Calculated properties

PET-OMat-S (machine-learned potential) run on Ir₂PtNiSi₄ [#6] finished: incompressibility = 189 GPa
PBEsol run on Zr2Ti2NbN5 [C2/m] finished: cell volume per atom = 11 Å3/atom
PBE run on Li₂DyIn [#225] (remark: doubtful) finished: density of states within about 0.2 eV of the Fermi energy = 4.210 states/eV per atom, mean Fermi speed = 0.353 10⁵ m/s
PBE run on SnCSi [#8] (remark: without LO-TO splitting) finished: maximum zone-center phonon frequency (no LO-TO splitting) = 884 cm⁻¹
HSE06@PBE run on B1 cesium chloride finished: calculated VBM–CBM gap = 6.3 eV; vs experiment: CsCl (Pm-3m): band gap = 8.4 eV (approximate, exciton absorption not clearly separated, optical absorption)
PET-OMat-S (machine-learned potential) run on Zn₂SSe [#156] finished: formation energy per atom = -0.8 eV/atom
LDA run on HgAg₃ [#221] finished: cell volume per atom = 17 Å3/atom
PBE+U run on EuMnS2 [Pnma] finished: formation energy per atom = -1.6 eV/atom
PBE+D3 run on CdHg₂Zn₂S₅ [#44] (remark: doubtful: it includes the strain energy of another functional's geometry) finished: formation energy per atom = -0.6 eV/atom
SevenNet-0 (machine-learned potential) run on CuLaC₂O₆ [#148] finished: formation energy per atom = -1.8 eV/atom
vdW-DF-C09 run on Sn₃C [#156] finished: density of states within about 0.2 eV of the Fermi energy = 0.532 states/eV per atom, mean Fermi speed = 5.961 10⁵ m/s
PBEsol run on HfSn₅N₈ [#216] finished: density ρ = 7.957 g/cm³, avg. NN distance rNN = 2.112 Å, unit-cell edge length a = 9.037 Å, average of the 4 shortest interatomic distances from the Hf site = 2.066 Å
optB88-vdW run on Ta2WCN2 [Pm], +3.6% uniaxial strain along [001], other dimensions held finished: density of states within about 0.2 eV of the Fermi energy = 0.155 states/eV per atom
PET-OMat-S+D3(BJ) (machine-learned potential) run on Mo₂SSe₃ [#164], P-3m1-ordered, unlike-pair fraction 5% finished: cell volume per atom = 19 Å3/atom
PBEsol run on Ge2SiN4 [Cc], at 8 GPa finished: maximum first-shell Ge–neighbour separation r_max = 1.854 Å, volume change = -3.440 %
PBEsol run on In₅P₃Sb₂ [#8], under biaxial strain of +3.6% in the (001) plane finished: maximum first-shell P–neighbour separation r_max = 2.642 Å, strain perpendicular to the (001) plane = -3.384 %
PBE run on In4Te3S [Cmmm] finished: formation energy per atom = -0.3 eV/atom
MACE-MPA-0 (machine-learned potential) run on IrNiSi [#216] finished: cell volume per atom = 14 Å3/atom
PBE run on Sr2HfTaO6 [P4/mmm] finished: cell volume per atom = 14 Å3/atom
PBE run on zinc-blende AlP [F-43m] finished: reciprocal of the direction-averaged inverse hole effective mass = 0.352 m0
PBE+rVV10L run on V3Mn [Cmmm] finished: density of states within about 0.2 eV of the Fermi energy = 0.967 states/eV per atom
MACE-MPA-0 (machine-learned potential) run on rock-salt gallium arsenide, constrained to the AlAs lattice finished: polycrystalline longitudinal elastic wave velocity vl = 4.758 km/s, speed of sound (shear waves, polycrystal) = 2.432 km/s, Debye temperature from elastic wave velocities = 307.5 K; vs experiment: unstrained GaAs (F-43m): longitudinal speed of sound = 5.24 km/s, transverse speed of sound = 3.35 km/s (single crystal, 300 K, piezoelectrically active shear mode), Debye temperature = 344 K (0 K)
PBE run on CaSrSn₂O₆ [#25] finished: lowest q = 0 optical phonon frequency ν_opt (minus sign if imaginary) = 58.07 cm⁻¹
rSCAN run on Fe₃Co₂Ni₇ [#47] finished: net spin moment = 1.4 μB per atom